Simulation summary

3C-SiC [F-43m], Ti on C's site, charge +2, Ti relaxed off the site, like an interstitial beside a vacancy, no free-carrier scattering, 1e20 defects/cm³ by PBEsol (partly with r²SCAN force constants) + T-matrix and Boltzmann transport (remark: the same calculation in r2SCAN missed its lab check on dopants that give free carriers; the defect's scattering is probably a little low; may not be converged in the phonon mesh; from a small supercell, whose images affect the defect strongly) -> lattice thermal conductivity at 300 K (free paths limited by boundaries to 20 nm) 23.8 W/(m K), lattice thermal conductivity at 300 K (free paths limited by boundaries to 100 nm) 44.1 W/(m K), lattice thermal conductivity at 300 K (free paths limited by boundaries to 1000 nm) 72.2 W/(m K)